DFT results

formula & space group & case & theory & remark & result \\
\hline
MgZnS2 & P3m1 & at 4 GPa & B3LYP & - & theoretical smallest direct gap 4.188 eV \\
chalcopyrite ZnSiN2 & - & at 10 GPa & LDA & - & volume 9.5 Å³/atom \\
Ti5Pt3 & P-4m2 & - & EAM (force field) & - & elastic constant C44 19.34 GPa; Poisson's ratio (Hill average) 0.399; longitudinal speed of sound in a polycrystal 4.395 km/s; transverse speed of sound in a polycrystal 1.803 km/s; elastic Debye temperature 237.3 K \\
AuF2 & Cmce, #64 & -2% uniaxial strain along [001] & vdW-DF2 & - & density of states within about 0.2 eV of the Fermi level 0.623 states/eV per atom; energy relative to the unstrained cell 0.362 meV/atom; uniaxial stress, positive in tension -0.265 GPa \\
CdSe & P42/mnm & +3.6% shear strain between [110] and [001] & HSE12 & without LO-TO splitting & top optical phonon 192 cm-1 \\
CuYS2 & R-3m, #166 & - & TASK & - & theoretical smallest direct gap 3.175 eV \\
RuTa3 & Fm-3m, #225 & on the lattice of Ta3Nb & r2SCAN & - & mean distance to the nearest neighbour 2.862 Å; mean distance from the Ru site to its 8 nearest neighbours 2.862 Å \\
CuCo2Hf & P4/mmm, #123 & - & r²SCAN+rVV10 & - & volume 12.7 Å³/atom \\
Hf3WSe8 & P-6m2, #187 & - & rVV10 & - & density of states within about 0.4 eV of the Fermi level 0.257 states/eV per atom; shear modulus (Hill average) 18.18 GPa; Young's modulus (Hill average) 47.42 GPa; elastic constant C11 123.8 GPa; elastic constant C12 46.48 GPa; elastic constant C13 11.01 GPa \\
VPO5 & P4/nmm, #129 & - & HSE06+D3 & doubtful: two programs disagree under rVV10 & lattice constant c 4.348 Å \\
Ni3Fe2Mn & P4/mmm, #123 & - & MEAM (force field) & - & volume 11.7 Å³/atom \\
Bi2SO6 & C2/c, #15 & - & r2SCAN & - & static permittivity 39.7 \\
ScLaLi2Te4 & P2/m, #10 & on the lattice of Li2LaYTe4 & AM05 & - & theoretical smallest direct gap 0.825 eV \\
MgCs2ICl3 & Immm, #71 & - & r2SCAN & - & mean distance from I to its nearest neighbour 2.876 Å \\
SnGa4As2Se & I-42m, #121 & - & r²SCAN+D3(BJ) & doubtful: it includes the strain energy of another functional's geometry & energy of formation -0.34 eV/atom \\
SnIn2SrO6 & R-3, #148 & - & r²SCAN+D3(BJ) & - & volume 15.4 Å³/atom \\
ZnCd3Se4 & I-42m, #121 & - & PBEsol & without LO-TO splitting & top optical phonon 206 cm-1 \\
Rb2AsF5 & I4mm, #107 & - & PBEsol & - & volume 19.3 Å³/atom \\
Ru2BaAsP & I4mm, #107 & - & HSE06 & without LO-TO splitting & top optical phonon 373 cm-1 \\
CdAs2 & I4122, #98 & -2.25% uniaxial strain along [110], other dimensions held & r2SCAN & - & lowest optical phonon at the zone centre (negative if imaginary) 50.50 cm⁻¹ \\
Zn5S2Se2Te & I-4m2, #119 & - & PET-OMat-S (machine-learned potential) & - & shear modulus (Hill average) 27.71 GPa; Young's modulus (Hill average) 71.53 GPa; elastic constant C11 102.4 GPa; elastic constant C12 24.62 GPa; elastic constant C13 45.02 GPa; elastic constant C33 78.42 GPa \\
Zn2CdMgO4 & Cmmm, #65 & - & DD-RSH-CAM & - & theoretical smallest direct gap 3.566 eV \\
CuNi2Ta & I4/mmm, #139 & - & r2SCAN & - & density of states within about 0.2 eV of the Fermi level 0.783 states/eV per atom; mean Fermi velocity 1.729 10⁵ m/s; Drude plasma energy (mean over directions) 2.563 eV; Drude plasma energy (in the basal plane) 2.720 eV; Drude plasma energy (along c) 2.218 eV; resistivity times mean free path, ρλ (mean over directions) 22.59 10⁻¹⁶ Ω m² \\
MoZnN2 & P63/mmc, #194 & +0.75% biaxial strain in the (10-10) plane & PBEsol+DMFT & - & largest lasting moment of a d shell in the paramagnet 0.041 μB; largest instantaneous moment of a d shell 1.656 μB \\